DFT results

Task: estimate the DFT (PBE) result for a 2D sheet of tin(IV) sulfide (uniaxially strained by +1% along a shortest lattice vector).
Answer: total energy per atom referenced to zero strain 0.791 meV atom⁻¹ and 2D uniaxial stress σ (positive in tension) 0.627 N/m

Q: What does PBE+D3(BJ) give for CdI2-type nickel ditelluride?
A: The in-plane ρλ product is 12.22 10⁻¹⁶ Ω m² and the ρ × λ parallel to the c axis is 12.23 10⁻¹⁶ Ω m².

Task: estimate the rigid-ion Morse (force field) result for SnGeSi4O12 in C2 (-1.6% biaxial strain in the (001) plane).
Answer: average volume per atom 13.7 Å3/atom

Task: estimate the GFN1-xTB (tight binding) result for face-centered cubic tungsten (remark: doubtful: the cell is unstable against strain in DFT).
Answer: elastic stiffness c11 282.9 GPa, elastic stiffness c12 287.4 GPa and elastic stiffness c44 80.72 GPa

Task: estimate the PBE+D3(BJ) result for HfTi4Se10 in P-3m1 (P = 3 GPa).
Answer: density of states within about 0.4 eV of the Fermi energy 0.298 states/eV per atom

Q: What does DFT (PBEsol) give for HfSi2Ge3 in Cm?
A: The enthalpy of formation is 0.03 eV/atom.

Task: estimate the PBE+D3(BJ) result for TiMo2WS8 in P3m1.
Answer: enthalpy of formation -1.06 eV/atom

Task: estimate the MACE-MPA-0 (machine-learned potential) result for MnPbSTe in R3m (remark: not the ground state; doubtful: it relaxed to a cell whose proportions differ from the given one's by over 8%).
Answer: lowest ω_opt(Γ) (< 0 if imaginary) 26.45 1/cm

Q: What does DFT (PBEsol) give for Ca4PSbO in I4mm?
A: The lattice parameter a is 4.533 angstrom, the lattice constant c is 15.89 angstrom, the crystal density is 3.347 g/cc and the mean nearest-neighbour distance is 2.569 angstrom.

Task: estimate the PET-OMAD-S (machine-learned potential) result for CoWP in Pnma (+1.8% shear, axes [001] and [100]).
Answer: total energy per atom referenced to zero strain 1.367 meV atom⁻¹ and τ 2.100 GPa

Task: estimate the DFT (PBEsol) result for TaN in Fm-3m (on the lattice of ZrN) (remark: doubtful).
Answer: mean carrier speed at the Fermi energy 8.606 10⁵ m/s

Task: estimate the DFT (PBEsol) result for InAlO3 in R32 (under biaxial strain of -1% in the (10-10) plane).
Answer: lattice constant c 13.45 angstrom, crystal density 6.048 g/cc, mean nearest-neighbour distance 1.958 angstrom, min. In–1NN distance 2.059 angstrom, d_max from In to its first coordination shell 2.295 angstrom and lattice strain Δd/d0 of the (10-10) planes 0.871 %

Task: estimate the DFT (PBEsol) result for ZrTaPdZn in P4mm.
Answer: crystal density 10.89 g/cc, mean nearest-neighbour distance 2.785 angstrom, lattice parameter a 3.383 angstrom, lattice constant c 5.916 angstrom and average nearest-neighbor distance at the 14-coordinate Pd site 2.999 angstrom

Q: What does rVV10 give for CdSn2ZnO4 in P4mm (P = 2 GPa)?
A: The computed energy gap is 1.09 eV.

Q: What does PET-MAD-S 1.6 (machine-learned potential) give for TlNaTiF6 in F-43m?
A: The average volume per atom is 16.2 Å3/atom.

Task: estimate the HSE06@PBE result for Li2SbOF5 in P31 (under biaxial strain of +0.8% in the (0001) plane).
Answer: computed energy gap 4.49 eV